Computed values

We ran r²SCAN shifted to the HSE06 gap on TbY3V4O16 (space group C222, #21) and found that its refractive index extrapolated to infinite wavelength is 2.03, its electronic dielectric constant is 4.10, its index of refraction at 589 nm is 2.08, its optical birefringence (λ → ∞) is 0.168, its optical birefringence at 589 nm is 0.182 and its Abbe no. is 28.
When Na6Zn(SO4)4·2H2O (space group P-1, #2) is calculated with r²SCAN shifted to the HSE06 gap, the refractive index extrapolated to infinite wavelength is 1.54, the electronic dielectric constant is 2.37, the index of refraction at 589 nm is 1.55, the optical birefringence (λ → ∞) is 0.023, the optical birefringence at 589 nm is 0.024 and the Abbe no. is 84.
We ran r²SCAN shifted to the HSE06 gap on Cs2RbPuO5 (space group Immm, #71) and found that its refractive index extrapolated to infinite wavelength is 1.94, its electronic dielectric constant is 3.77, its index of refraction at 589 nm is 2.02, its optical birefringence (λ → ∞) is 0.036, its optical birefringence at 589 nm is 0.065 and its Abbe no. is 13.
We ran r²SCAN shifted to the HSE06 gap + spin-orbit coupling on RbTlCu2Cl4 (space group I222) and found that its refractive index extrapolated to infinite wavelength is 1.89, its electronic dielectric constant is 3.59, its index of refraction at 589 nm is 1.95, its optical birefringence (λ → ∞) is 0.018, its optical birefringence at 589 nm is 0.020 and its Abbe no. is 21.
We ran r²SCAN shifted to the HSE06 gap on K2RuO4 (space group Pnma, #62) and found that its refractive index extrapolated to infinite wavelength is 1.87, its electronic dielectric constant is 3.48, its index of refraction at 589 nm is 1.95, its optical birefringence (λ → ∞) is 0.061, its optical birefringence at 589 nm is 0.069 and its direct optical absorption onset E_onset at 1 μm⁻¹ is 2.69 eV.
When NiPO4 (space group P21/c) is calculated with r²SCAN+U shifted to the HSE06 gap, the refractive index extrapolated to infinite wavelength is 1.81, the electronic dielectric constant is 3.28, the index of refraction at 589 nm is 1.94, the optical birefringence (λ → ∞) is 0.062, the optical birefringence at 589 nm is 0.095 and the Abbe no. is 6.6.
We ran r²SCAN+rVV10 shifted to the HSE06 gap on RhSbBr6 (space group C2, #5) and found that its refractive index extrapolated to infinite wavelength is 2.40, its electronic dielectric constant is 5.76, its index of refraction at 589 nm is 2.74, its optical birefringence (λ → ∞) is 0.082, its optical birefringence at 589 nm is 0.156 and its direct optical absorption onset E_onset at 1 μm⁻¹ is 2.09 eV.
When Pt2SeS3 (space group C2/m, #12) is calculated with r²SCAN+rVV10 shifted to the HSE06 gap, the refractive index extrapolated to infinite wavelength is 3.45, the electronic dielectric constant is 11.9, the index of refraction at 589 nm is 4.56, the optical birefringence (λ → ∞) is 0.582, the optical birefringence at 589 nm is 0.960 and the direct optical absorption onset E_onset at 1 μm⁻¹ is 1.84 eV.
When wolframite-type NaScW2O8 is calculated with r²SCAN shifted to the HSE06 gap, the refractive index extrapolated to infinite wavelength is 2.08, the electronic dielectric constant is 4.34, the index of refraction at 589 nm is 2.14, the optical birefringence (λ → ∞) is 0.075, the optical birefringence at 589 nm is 0.083 and the Abbe no. is 28.
When K3NaPb2O6 (space group C2/m, #12) is calculated with r²SCAN shifted to the HSE06 gap, the refractive index extrapolated to infinite wavelength is 1.98, the electronic dielectric constant is 3.93, the index of refraction at 589 nm is 2.08, the optical birefringence (λ → ∞) is 0.080, the optical birefringence at 589 nm is 0.095 and the Abbe no. is 11.
When (NH4)2FeCl5·H2O (space group Pnma, #62) is calculated with r²SCAN+U+rVV10 shifted to the HSE06 gap, the refractive index extrapolated to infinite wavelength is 1.79, the electronic dielectric constant is 3.20, the index of refraction at 589 nm is 1.85, the optical birefringence (λ → ∞) is 0.019, the optical birefringence at 589 nm is 0.019 and the Abbe no. is 14. Experiment gives it a refractive index of 1.78 (orthorhombic, at 589 nm, anisotropic crystal).
We ran r²SCAN+rVV10 shifted to the HSE06 gap on CsCaDyBr6 (space group P-31c, #163) and found that its refractive index extrapolated to infinite wavelength is 1.70, its electronic dielectric constant is 2.88, its index of refraction at 589 nm is 1.73, its optical birefringence (λ → ∞) is 0.002, its optical birefringence at 589 nm is 0.003 and its Abbe no. is 33.